First-principles data

Q: What does OFR2 give for TiV3Ru4 (P4/mmm) (remark: doubtful: it includes the strain energy of another functional's geometry)?
A: The enthalpy of formation is -0.37 eV per atom.

Task: estimate the r2SCAN+SOC result for ordered Zr0.5Ti0.5CuSi2 (P4mm, #99).
Answer: enthalpy of formation -0.48 eV per atom

Task: estimate the SevenNet-0 (machine-learned potential) result for LuNbO4 (P21/c).
Answer: enthalpy of formation -3.09 eV per atom

Task: estimate the DFT (LDA) result for CaAsS3 (R-3).
Answer: enthalpy of formation -0.93 eV per atom

Task: estimate the rVV10 result for Ge2BiSbSe5 (R3m).
Answer: enthalpy of formation -0.27 eV per atom

Task: estimate the vdW-DF-cx result for Ga3AlN3As (Pm, #6) (remark: doubtful: it includes the strain energy of another functional's geometry).
Answer: enthalpy of formation -0.47 eV per atom

Task: estimate the N12 result for ScPdCu (Cmcm, #63).
Answer: enthalpy of formation -0.51 eV per atom

Task: estimate the optB86b-vdW result for KLi2SbS4 (I-42m, #121) (remark: doubtful: it includes the strain energy of another functional's geometry).
Answer: enthalpy of formation -1.00 eV per atom

Q: What does DFT-HSE06 give for Ti2NiAu (P4mm, #99) (remark: doubtful: it includes the strain energy of another functional's geometry)?
A: The enthalpy of formation is -0.35 eV per atom.

Task: estimate the DFT-PBEsol result for CuAl3As2Se2 (P-4m2, #115).
Answer: enthalpy of formation -0.51 eV per atom

Task: estimate the AM05 result for NbPtNi4 (F-43m).
Answer: enthalpy of formation -0.39 eV per atom

Q: What does DFT-PBEsol give for AlGeO3 (P-31m)?
A: The enthalpy of formation is -2.32 eV per atom.